Simulation summary

Formula & Space group & Functional & net spin moment [μ_B/atom] \\
\hline
FeCo3 & Pm-3m & DFT-r2SCAN & 2.04 \\
Mg₄Ag₃Sn & Im-3m, no. 229 & DFT-r2SCAN & 0.00 \\
SrW₂O₆ & C2/m, no. 12 & DFT-HSE06 & 0.00 \\
SnH₃CPO₃ & P2₁/c, no. 14 & r²SCAN+rVV10 & 0.00 \\
Cs₂S₂O₆ & P6₃mc, no. 186 & DFT-r2SCAN & 0.00 \\
La₂GaTe & Cmcm, no. 63 & r²SCAN+rVV10 & 0.00 \\
LiCu2P2 & I4/mmm & DFT-r2SCAN & 0.00 \\
CoP & Pnma, no. 62 & DFT-PBEsol & 0.00 \\